DFT results

the F-decorated V_N near the interface between Si3N4 and the polar GaN surfaces (5.1 Å into the amorphous Si3N4 from interface 1, the Ga face, (0001), of GaN against Si3N4) was studied in TASK (remark: one site in one model; a metastable level in HSE06; includes a wider rearrangement of the stack; the same calculation in HSE06 missed its lab check), where its +1/0 CTL relative to the GaN VBM equals 2.16 eV.